tetragonal Rh2HfLa (space group P4/mmm); HSE; computed band gap 0.00 eV